Calculated properties

## bare Cu(111), tetrakis(dimethylamido)zirconium adsorbed, 0.88 nm² cell
r²SCAN+rVV10 results
remark: crowded by its periodic images
shortest distance from the molecule's N to the surface's Cu: 2.04 Å
shortest distance from the molecule's Zr to the surface's Cu: 2.91 Å
elongation of the molecule's most stretched Zr-N bond on adsorption: 12 %
net Bader charge of the adsorbed molecule: 0.05 e